Simulation summary

Compound; Space group; Case; Method; Remark; Result; measured
Pt1 Si2 Ti1; Pmmm; uniaxial [010] strain of -2%; LAK; -; volume per atom 14.3 Å³/atom; -
Ba1 O3 Sr3; R3m; -; HSE06 hybrid DFT; -; calculated energy gap 0.79 eV; -
Bi1 Mn1 O3; Pm-3m; -; HSE06 hybrid DFT; -; "density of states within about 0.2 eV of the Fermi energy 0.113 states/eV per atom; spin polarization around the Fermi energy 62.19 %; highest spin moment of any atom 3.554 μB"; Bi1 Mn1 O3 (monoclinic perovskite, C2): ordered moment 3.2 μB (for Mn, 20 K, neutron powder diffraction)
ZnMoSe4; P2/c; -; HSE06 hybrid DFT; -; calculated energy gap 0.00 eV; -
Co2 Cu3 Ni6 Ru4; C2/m; uniaxial [010] strain of -2.25%; HSE06 hybrid DFT; doubtful: the cells may be in different spin or electronic states, so their differences needn't come from the stated change; volume per atom 12.2 Å³/atom; -
Au1 Cu1 In1 Ni1; F-43m; -; r2SCAN-L; -; density of states within about 0.4 eV of the Fermi energy 0.431 states/eV per atom; -
Ba3 O10 Sr1 Ti4; I4/mmm; -; PBEsol+U; -; "density of states within about 0.4 eV of the Fermi energy 0.367 states/eV per atom; spin polarization around the Fermi energy 3.31 %; highest spin moment of any atom 0.177 μB"; -
carbon diselenide; Pbcn; -; r2SCAN+D3(BJ); doubtful; electron effective mass m* 1.11 m0; -